Calculated properties

HSEsol predicts that neutral interstitial Ar in KMg₂Cd₂As₃ (R3̄m) (supercell size: 32 atoms) has a calculated widest gap near the Fermi level of 0.803 eV and a calculated gap between filled and empty levels of 0.803 eV.
DFT-HSE06 predicts that a Sn-on-Cu substitution in stannite Cu₂CdSiTe₄ (I4̄2m) (sublattice concentration 1/8) has a calculated widest gap near the Fermi level of 0.260 eV and a calculated gap between filled and empty levels of 0.000 eV.
DFT-HSE06 gives a Te-on-Se substitution (site 3 of 4) in Cd₂ZnSSe₂ (Pm) (sublattice concentration 1/8) a calculated widest gap near the Fermi level of 1.553 eV and a calculated gap between filled and empty levels of 1.553 eV.
DFT-HSE06 predicts that Hf substituting for Lu in KLuW2O8 (C2/c) (1 in 4) has a calculated widest gap near the Fermi level of 4.336 eV and a calculated gap between filled and empty levels of 0.000 eV.
DFT-HSE06 predicts that neutral interstitial Sc in Sc₂Ga₂GeO₈ (C2/m) (supercell size: 26 atoms) has a calculated widest gap near the Fermi level of 1.704 eV, a calculated gap between filled and empty levels of 1.055 eV, a net spin moment of the cell of 1 μB and a largest spin moment on one atom of 0.174 μB.
DFT-HSE06 gives a Cd-on-B substitution in CsBC₄N₄ (C2/c) (sublattice concentration 1/4) (remark: doubtful: the cell isn't fully relaxed) a calculated widest gap near the Fermi level of 5.491 eV, a calculated gap between filled and empty levels of 1.361 eV, a net spin moment of the cell of 1 μB and a largest spin moment on one atom of 0.131 μB.
DFT-HSE06 gives a Zr-on-Hf substitution in LuScHfO₅ (Cmc2₁) (sublattice concentration 1/4) a calculated widest gap near the Fermi level of 6.363 eV and a calculated gap between filled and empty levels of 6.363 eV.
r²SCAN+D3(BJ)-ATM gives a sheet of WMo3Se4Te4 a calculated widest gap near the Fermi level of 1.380 eV and a calculated gap between filled and empty levels of 1.380 eV.